Calculated properties

[HSE06 on r2SCAN geometries] a-In–Ga–Zn–O with cation ratio In:Ga:Zn = 1:1:4, Zn atom (bonded to 4 O; 2.43 Å from the defect) at an O vacancy with one H 3.8 Å away (charge -1; as H on metal; the missing O was bonded to 1 In, 1 Ga and 2 Zn; the metals nearest to the vacant site are Zn at 1.6 Å, In at 1.6 Å, Zn at 2.1 Å, Zn at 2.4 Å and Ga at 2.9 Å) (remark: such values missed their lab check; a learned potential made the glass; it may ionize in a larger cell; metals trap two of the electrons, and in HSE06 such forms are almost never as stable as charge +1): ⁶⁷Zn NQCC (C_Q) = 32.1 MHz
[r2SCAN] amorphous Ga-Zn-O with Ga:Zn = 1:5, Zn atom (bonded to 4 O at 1.91 to 2.04 Å), defect-free quenched configuration #5 (remark: such values missed their lab check; a learned potential made the glass; the sign means little, as η is near 1): ⁶⁷Zn NQCC (C_Q) = 19.8 MHz, quadrupolar asymmetry = 0.90
[HSE06 on r2SCAN geometries] amorphous Ga-Zn-O with Ga:Zn = 1:1, Zn atom (bonded to 4 O; 2.57 Å from the defect) at interstitial H (charge +1; as a hydroxyl; nearest metals Ga at 2.4 Å, Zn at 2.6 Å, Ga at 2.7 Å, Zn at 2.9 Å and Ga at 3.1 Å) (remark: such values missed their lab check; a learned potential made the glass): ⁶⁷Zn NQCC (C_Q) = 7.2 MHz
[LAK on r2SCAN geometries] amorphous Ga-Zn-O with Ga:Zn = 5:1, Zn atom (bonded to 6 O; to 5 O without the defect; 3.52 Å from the defect) at interstitial H (charge -1; as a hydroxyl; nearest metals Ga at 2.3 Å, Ga at 2.6 Å, Ga at 2.7 Å, Zn at 3.0 Å and Ga at 3.2 Å) (remark: such values missed their lab check; a learned potential made the glass; metals trap two of the electrons; includes a lasting rearrangement of the glass): ⁶⁷Zn NQCC (C_Q) = -32.6 MHz
[HSE06 on r2SCAN geometries] amorphous In-Zn-O with In:Zn = 5:1, Zn atom (bonded to 4 O; 3.24 Å from the defect) at interstitial H (charge +1; as a hydroxyl; nearest metals In at 2.5 Å, In at 2.6 Å, In at 2.7 Å, In at 2.8 Å and In at 3.2 Å) (remark: such values missed their lab check; a learned potential made the glass): ⁶⁷Zn NQCC (C_Q) = -14.1 MHz
[HSE06 on r2SCAN geometries] amorphous In-Ga-Zn oxide (In:Ga:Zn = 2:1:2), Zn atom (bonded to 4 O; 2.72 Å from the defect) at interstitial H (charge +1; as a hydroxyl; nearest metals Zn at 2.5 Å, In at 2.7 Å, Zn at 2.7 Å, In at 2.8 Å and In at 3.5 Å) (remark: such values missed their lab check; a learned potential made the glass; includes a lasting rearrangement of the glass): ⁶⁷Zn NQCC (C_Q) = 19.7 MHz
[r2SCAN] amorphous In-Zn-O with In:Zn = 2:1, Zn atom (bonded to 4 O; 4.00 Å from the defect) at an O vacancy (charge 0; the missing O was bonded to 4 In; nearest metals In at 1.4 Å, In at 2.0 Å, In at 2.4 Å, In at 2.8 Å and Zn at 3.7 Å) (remark: such values missed their lab check; a learned potential made the glass): ⁶⁷Zn NQCC (C_Q) = 21.7 MHz, quadrupolar asymmetry = 0.41
[r2SCAN] amorphous In-Zn oxide (In:Zn = 1:2), Zn atom (bonded to 4 O; 3.90 Å from the defect) at an O vacancy (charge 0; the missing O was bonded to 2 In and 1 Zn; nearest metals In at 1.6 Å, Zn at 1.6 Å, In at 2.1 Å, Zn at 2.9 Å and Zn at 3.2 Å) (remark: such values missed their lab check; a learned potential made the glass): ⁶⁷Zn NQCC (C_Q) = -15.3 MHz, quadrupolar asymmetry = 0.34